First-principles data

Q: What does DFT (r2SCAN) give for IrCaGe (Pnma, orthorhombic)?
A: The field gradient Vzz (Ir) is -5.89 ×10²¹ V/m² and the field gradient's asymmetry (Ir) is 0.82.

Q: What does DFT (r2SCAN) give for Ir4TaSr2Ge3 (P-4m2, tetragonal)?
A: The field gradient Vzz (Ta) is 1.69 ×10²¹ V/m².

Q: What does DFT (r2SCAN) give for Au2Zn2Sb (I4/mmm)?
A: The field gradient Vzz (Au) is -20.1 ×10²¹ V/m², the field gradient's asymmetry (Au) is 0.00, the quadrupole coupling size (Au) is 266 MHz and the highest NQR line (Au) is 133 MHz.

Task: estimate the DFT (r2SCAN) result for Sn3PtPd2La3 (P-62m, hexagonal).
Answer: field gradient Vzz (Pt) 4.16 ×10²¹ V/m² and field gradient's asymmetry (Pt) 0.00

Q: What does r²SCAN+rVV10 give for BaAu4SnSb2 (P4/mmm)?
A: The field gradient Vzz (Au) is 12.8 ×10²¹ V/m² and the field gradient's asymmetry (Au) is 0.90.

Task: estimate the r²SCAN+rVV10 result for RuAu2Cl6 (C2/c, monoclinic).
Answer: field gradient Vzz (Au) -29.1 ×10²¹ V/m², field gradient's asymmetry (Au) 0.25, quadrupole coupling size (Au) 385 MHz and highest NQR line (Au) 194 MHz

Q: What does DFT (r2SCAN) give for In2AuLa5 (Pbam, orthorhombic)?
A: The field gradient Vzz (Au) is -10.9 ×10²¹ V/m², the field gradient's asymmetry (Au) is 0.74, the quadrupole coupling size (Au) is 144 MHz and the highest NQR line (Au) is 78.2 MHz.

Q: What does DFT (r2SCAN) give for W3Rh3Pt2 (Pmmm)?
A: The field gradient Vzz (Pt) is -1.89 ×10²¹ V/m² and the field gradient's asymmetry (Pt) is 0.08.

Q: What does DFT (r2SCAN) give for Ba4Cu3Au (Pmm2)?
A: The field gradient Vzz (Au) is 19.9 ×10²¹ V/m², the field gradient's asymmetry (Au) is 0.16, the quadrupole coupling size (Au) is 263 MHz and the highest NQR line (Au) is 132 MHz.

Q: What does DFT (r2SCAN) give for Ir4SiP (P4/mmm)?
A: The field gradient Vzz (Ir) is 2.77 ×10²¹ V/m², the field gradient's asymmetry (Ir) is 0.96, the quadrupole coupling size (Ir) is 54.7 MHz and the highest NQR line (Ir) is 31.3 MHz.

Q: What does DFT (r2SCAN) give for Au2B2Se3S (C2)?
A: The field gradient Vzz (Au) is 21.4 ×10²¹ V/m², the field gradient's asymmetry (Au) is 0.49, the quadrupole coupling size (Au) is 283 MHz and the highest NQR line (Au) is 147 MHz.

Task: estimate the r²SCAN+rVV10 result for Hg2TlCsSe4 (I222, orthorhombic).
Answer: field gradient Vzz (Hg) -65.5 ×10²¹ V/m², field gradient's asymmetry (Hg) 0.03, quadrupole coupling size (Hg) 613 MHz and highest NQR line (Hg) 306 MHz

Q: What does DFT (r2SCAN) give for La3Ir3Sb4 (I-43d)?
A: The field gradient Vzz (Ir) is -5.95 ×10²¹ V/m² and the field gradient's asymmetry (Ir) is 0.00.

Task: estimate the r²SCAN+rVV10 result for Rb7AuO2I2 (Imm2).
Answer: field gradient Vzz (Au) -1.60 ×10²¹ V/m², field gradient's asymmetry (Au) 0.88, quadrupole coupling size (Au) 21.2 MHz and highest NQR line (Au) 11.9 MHz

Task: estimate the DFT (r2SCAN) result for ZnPtRh2 (Cm, monoclinic).
Answer: field gradient Vzz (Pt) 2.95 ×10²¹ V/m² and field gradient's asymmetry (Pt) 0.43

Q: What does DFT (r2SCAN) give for Ca2AuZnN (P21/m)?
A: The field gradient Vzz (Au) is 28.9 ×10²¹ V/m², the field gradient's asymmetry (Au) is 0.30, the quadrupole coupling size (Au) is 383 MHz and the highest NQR line (Au) is 194 MHz.

Q: What does DFT (r2SCAN) give for Fe2PtAu (P4/mmm)?
A: The field gradient Vzz (Pt) is 4.39 ×10²¹ V/m², the field gradient's asymmetry (Pt) is 0.00, the field gradient Vzz (Au) is 0.85 ×10²¹ V/m² and the field gradient's asymmetry (Au) is 0.00.

Q: What does DFT (r2SCAN) give for ZnCu3Pt2 (Cmmm, orthorhombic)?
A: The field gradient Vzz (Pt) is 4.27 ×10²¹ V/m² and the field gradient's asymmetry (Pt) is 0.47.

Task: estimate the r²SCAN+rVV10 result for AuF5 (C2/c, monoclinic).
Answer: field gradient Vzz (Au) 12.6 ×10²¹ V/m², field gradient's asymmetry (Au) 0.18, quadrupole coupling size (Au) 166 MHz and highest NQR line (Au) 83.7 MHz

Task: estimate the DFT (r2SCAN) result for AuAgBa4 (P4/mmm, tetragonal).
Answer: field gradient Vzz (Au) 8.15 ×10²¹ V/m², field gradient's asymmetry (Au) 0.00, quadrupole coupling size (Au) 108 MHz and highest NQR line (Au) 53.9 MHz

Task: estimate the DFT (r2SCAN) result for Mg2PtAu (P4/mmm).
Answer: field gradient Vzz (Au) 5.07 ×10²¹ V/m², field gradient's asymmetry (Au) 0.27, quadrupole coupling size (Au) 67.0 MHz and highest NQR line (Au) 33.9 MHz

Q: What does DFT (r2SCAN) give for AuAg2Mg8 (C2/m, monoclinic)?
A: The field gradient Vzz (Au) is 10.0 ×10²¹ V/m², the field gradient's asymmetry (Au) is 0.80, the quadrupole coupling size (Au) is 132 MHz and the highest NQR line (Au) is 73.0 MHz.

Q: What does r²SCAN+rVV10 give for AuLa3GeSe7 (P63, hexagonal)?
A: The field gradient Vzz (Au) is 34.9 ×10²¹ V/m² and the field gradient's asymmetry (Au) is 0.00.

Task: estimate the r²SCAN+U result for InAu2FeO6 (C2/c, monoclinic).
Answer: field gradient Vzz (Au) 10.7 ×10²¹ V/m², field gradient's asymmetry (Au) 0.50, quadrupole coupling size (Au) 141 MHz and highest NQR line (Au) 73.4 MHz